DFT results

Within PBEsol, Zr2NbMn2 (Immm) is found to have a θD from elastic constants of 355.2 K.
Within PBEsol, LaWO4 (Cmmm, No. 65) is found to have a θD from elastic constants of 356.2 K.
Within r2SCAN, HfV2N2 (Immm, No. 71) is found to have a θD from elastic constants of 559.6 K.
Within PBEsol, RuPt4NiSi4 (Amm2, No. 38) (lattice parameters set to RuPt4NiGe4 values) is found to have a θD from elastic constants of 294.4 K.
Within r2SCAN, MnZr3O (Cmcm) is found to have a θD from elastic constants of 467.4 K.
EuMg5 (C2/m, No. 12) was studied in MACE-MPA-0 (machine-learned potential) (remark: doubtful: it relaxed to a cell whose proportions differ from the given one's by over 8%), where its θD from elastic constants equals 216.2 K.
YIrIn (C2/m, No. 12) (lattice parameters set to YCoIn values) was studied in r2SCAN, where its θD from elastic constants equals 215.8 K.
Pb3Te2Br2 (C2/m, No. 12) was studied in PBEsol, where its θD from elastic constants equals 112.9 K.